With rev-vdW-DF2, we obtain for a 2D slab of CoSnCl6 in R3 (2 layers) a mean nearest-neighbour (NN) spacing of 2.419 angstrom, a separation of the outermost nuclei along the surface normal of 8.635 angstrom and an average spacing between adjacent layers of 5.844 angstrom.
With HSE06@PBE, we obtain for the (11-20) surface of GaAl2P2As in P3m1 (3.9 Å film) a VBM depth below vacuum of 6.19 eV.
Calculations on BiSb3Se2TeS3 in Cm with PBE+D3(BJ) (remark: doubtful: the gap is so narrow that the bands may be inverted) yield an electron effective mass of 0.39 m_e.
Calculations on Sb substituting for S (site 3 of 3) in Mo4S3Se5 in P3m1 (1 in 9) with r²SCAN+rVV10 yield a calculated electronic gap between occupied and empty levels of 0.000 eV.
With r2SCAN, we obtain for In5P3Bi2 in I-4m2 (remark: doubtful) an electronic density of states near the Fermi level (within about 0.4 eV) of 0.048 states/eV per atom.
With PBEsol, we obtain for the (101) surface of LaMn2Si2 in I4/mmm (11.1 Å film) a net magnetic moment μ of 0.83 μ_B/atom.
Calculations on ZrVB4 in Immm with MACE-MPA-0 (machine-learned potential) yield a bulk modulus K of 235 GPa.
With PBE, we obtain for In substituting for Si (6-fold site) in γ-Si3N4 in Fd-3m (1 in 12) (remark: doubtful) an energy of substitution of 6.33 eV.
With rev-vdW-DF2, we obtain for ordered Sn0.5Ge0.5Se in P21/m an a of 4.449 angstrom, a unit-cell edge length b of 4.041 angstrom, a c of 11.40 angstrom, a theoretical density of 5.660 g/cc, a mean nearest-neighbour (NN) spacing of 2.650 angstrom and a cell angle beta (conventional cell) of 90.61 deg.
With PBEsol, we obtain for a lead dopant on a titanium site (Pb_{Ti}) in ordered Zr0.5Ti0.5N in P4/mmm (1 in 8) an electronic density of states near the Fermi level (within about 0.4 eV) of 0.367 states/eV per atom.
Calculations on a neutral Cd-on-Zn antisite in CdZnS2 in P63mc (32-atom cell, from the pure elements) with PET-MAD-S 1.6 (machine-learned potential) yield a defect formation energy of 0.31 eV.
Calculations on ordered GaAs0.75P0.25 in P-43m with MACE-MPA-0 (machine-learned potential) yield a transverse elastic wave velocity in the polycrystal of 2.816 km/s and a Θ_D (elastic) of 328.6 K.
Calculations on Cd2Zn4S3Te3 in Cm with PBE yield a mean atomic volume of 26.5 Å³/atom.
With PET-OMat-S (machine-learned potential), we obtain for Cu substituting for Zn in ZnSiO3 in R32 (1 in 8) an energy of substitution of 2.12 eV.
Calculations on the (11-20) TaWC surface in P3m1 (4.6 Å film) with r²SCAN+rVV10 yield an electronic density of states near the Fermi level (within about 0.2 eV) of 0.732 states/eV per atom.
With PBE, we obtain for GaBi in P4/nmm (remark: doubtful) an electronic density of states near the Fermi level (within about 0.2 eV) of 0.241 states/eV per atom.